[ωB97X-D3(BJ)] post-reaction complex of the abstraction Al(C2H5)3 + O → Al(CH3CH)(C2H5)2 + OH in the gas phase, spin multiplicity 3: r(C–H) of the scissile bond = 3.95 Å, Mayer bond order for the carbon–hydrogen bond that undergoes cleavage in the reaction = 0.00, O–H distance (bond formed in the reaction) = 0.96 Å, MBO of the O–H bond that forms in the reaction = 0.94
[r2SCAN with semicore states] a-In-Zn-O (cation ratio In:Zn = 1:1), In atom (bonded to 6 O at 2.11 to 2.29 Å), pristine, quenched model 6 (remark: such values missed their lab check, which had only other elements; a learned potential made the glass): QCC C_Q for In-115 = 94 MHz
[BEEF-vdW on rescaled rev-vdW-DF2 geometries] Ir(111) surface bearing a layer of atomic O, O areal density 15.5 atoms nm⁻² (remark: the same calculation in rev-vdW-DF2 missed its lab check on pure metals; metastable, as a structure with a displaced host atom lies lower): mean E_ads per O from H2O(g) with release of H2(g), negative for exothermic adsorption = 1.43 eV
[collision-limit rate theory on ωB97M-V//ωB97X-D3(BJ)] protonolysis reaction InCl3(g) + CH3CH2OH(g) → In(CH3CH2O)Cl2(g) + HCl(g) (remark: this method missed its lab check on rates; no saddle was found, and the real rate may be far lower): upper bound on log10(reaction probability per collision) at 100 °C (high-pressure limit) = -11.2, upper bound on log10(reaction probability per collision) at 200 °C (high-pressure limit) = -9.0, upper bound on log10(reaction probability per collision) at 300 °C (high-pressure limit) = -7.6, upper bound on log10(reaction probability per collision) at 400 °C (high-pressure limit) = -6.6
[rev-vdW-DF2] Cl_1 on clean RuAl(110): d_TS(ad–Al), shortest, lowest-barrier hop = 2.37 Å, adatom z coordinate at the saddle point of the easiest hop, with the clean surface's topmost atom at z = 0 = 2.04 Å, net atomic charge from Bader analysis at the saddle of the easiest hop = -0.68 e, absolute Hirshfeld spin moment of the adatom at the saddle point of the easiest hop = 0.00 μ_B
[r2SCAN] ferroelectric orthorhombic HfO2, silicon–vacancy complex (Si_Hf–V_Hf), charge -4, C1 symmetry, local vibrational mode: the 2nd highest of 3, mainly a stretch of O-Si (remark: its lab check passed, but had no case like this): harmonic vibrational frequency shift on substituting ³⁰Si for the defect's ²⁸Si = -8.7 1/cm, ¹⁶O → ¹⁸O isotope shift of the harmonic frequency for an O atom 1.65 Å from the defect Si atom = -19.7 1/cm
[r2SCAN] zinc-blende GaAs (F-43m), Ga on As's site next to N on As's site, charge 0, Cs symmetry, local vibrational mode: the 3rd highest of 3 (remark: the ground state's spin is unsure; a nearby empty level may soften the modes too much; another spin is lower in r2SCAN): vibrational frequency in the harmonic approximation = 450 1/cm, harmonic wavenumber for a supercell of 64 lattice sites with single-k-point sampling = 458 1/cm, harmonic vibrational frequency with the defect's ¹⁴N replaced by ¹⁵N = 436 1/cm
[G0W0@ωB97X-D3(BJ)//ωB97X-D3(BJ)] gaseous HfCl2(OMe)2, name: dichlorodimethoxohafnium (remark: not checked against measurements): binding energy of the occupied level numbered 1 from the HOMO, degenerate sets counted once = 11.1 eV, binding energy of the occupied level numbered 2 from the HOMO, degenerate sets counted once = 11.1 eV, binding energy of the occupied level numbered 3 from the HOMO, degenerate sets counted once = 11.7 eV, binding energy of the occupied level numbered 4 from the HOMO, degenerate sets counted once = 11.9 eV, binding energy of the occupied level numbered 5 from the HOMO, degenerate sets counted once = 12.2 eV, binding energy of the occupied level numbered 6 from the HOMO, degenerate sets counted once = 12.6 eV